According to revTPSS, the Al-Cu compound AlCu (space group Pm-3m) (remark: doubtful: it includes the strain energy of another functional's geometry) has a formation energy from the elements of -0.1 eV/atom. Measurements on AlCu (C2/m) find a formation enthalpy of -9.8 kcal/mol, or -0.212 eV/atom (298 K).
At the PBEsol level, ordered CsCl$_{0.5}$Br$_{0.5}$ (space group Fm-3m) shows a Poisson's ratio (Hill) of 0.270, a polycrystalline longitudinal sound velocity of 2.588 km/s, a v$_t$ (polycrystal) of 1.453 km/s and a Debye temperature from elastic constants of 145.6 K.
At the PBEsol level, Zr$_3$SiO$_8$ (space group P2/m) shows a conduction-band effective mass of 0.68 m_0.
At the PBE level, the lithium niobium bismuth oxide Li$_2$NbBiO$_6$ (space group R3) (biaxially strained by -1.5% in the (0001) plane) shows a conduction-band effective mass of 0.65 m_0.
At the r2SCAN level, ordered In$_{0.5}$Ga$_{0.5}$Te (space group I4/mcm) (P = 4 GPa, initial space group P4/ncc) shows a theoretical density of 6.707 g/cm³, an average nearest-neighbor distance ⟨d$_{NN}$⟩ of 2.802 angstrom and a smallest separation between any gallium atom and another atom of 2.630 angstrom.
According to MACE-MPA-0 (machine-learned potential), the titanium aluminum nitride Ti$_4$AlN$_5$ (space group R-3m) has a shear modulus (VRH average) of 148.8 GPa, a Young's modulus E in the Hill approximation of 369.6 GPa, a stiffness matrix element C11 of 413.7 GPa, a stiffness matrix element C12 of 136.1 GPa, a stiffness matrix element C13 of 144.8 GPa and a stiffness matrix element C33 of 471.9 GPa.
According to r2SCAN, BaSrHf2O6 (space group P4/mmm) (remark: doubtful) has an orientationally averaged effective hole mass (harmonic average) of 1.297 m_0.
At the PBEsol level, the titanium iridium palladium silicide TiIrPd$_2$Si$_4$ (space group Pm) (biaxially strained by +2% in the (001) plane) shows a DOS near E$_F$ (about ±0.2 eV) of 0.305 states/eV per atom, an energy difference ΔE with respect to the unstrained lattice of 8.953 meV atom⁻¹ and a mean in-plane stress σ$_∥$ (positive = tensile) of 4.929 GPa.
According to PBE, TlAlPAs (space group P3m1) (remark: without LO-TO splitting) has a top zone-centre optical mode of 353 cm⁻¹.
At the SevenNet-l3i5 (machine-learned potential) level, ordered PbS$_{0.75}$Se$_{0.25}$ (space group C2/m) (remark: without LO-TO splitting) shows a top zone-centre optical mode of 206 cm⁻¹.
According to PET-MAD-S 1.6 (machine-learned potential), CuAu-ordered Ga$_{0.5}$Al$_{0.5}$N (space group P-4m2) has a lowest zone-centre optic mode frequency (negative when imaginary) of 264.2 cm⁻¹.
According to PBE, the indium copper sulfide InCuS (space group Cmme) has a DOS near E$_F$ (about ±0.4 eV) of 0.205 states/eV per atom.
According to PBEsol, the niobium arsenide Nb$_3$As (space group Pm-3n) ([001]–[110] shear strain: +2.25%) has an average nearest-neighbor distance ⟨d$_{NN}$⟩ of 2.612 angstrom, a shortest As–neighbor distance in the first coordination shell of 2.825 angstrom and a d$_{max}$ from As to its first coordination shell of 2.858 angstrom.
According to PBE, Y4Ni9Ga5 (space group R-3m) has a net spin moment of 0.0 μB per atom.
According to PW91, the Mn-Fe-Ni compound MnFeNi$_6$ (space group P4/mmm) (biaxially strained by -1.2% in the (110) plane) has a net spin moment of 1.2 μB per atom.
According to PBEsol, the titanium germanide TiGe (space group Fm-3m) has an average volume per atom of 17 Å^3/atom.